1. Si substituting for Ni at the coincidence interface of NiAl(110) with Si-terminated 3C-SiC(111), most stable site, one solute atom per 1.16 nm², matched at 10:14 surface cells, rotated by 10.9°, SiC strained by 1.4% and -0.6%: r²SCAN (remark: an idealized interface, with no sites tried inside the SiC) Voronoi volume of the Si solute 14.5 Å3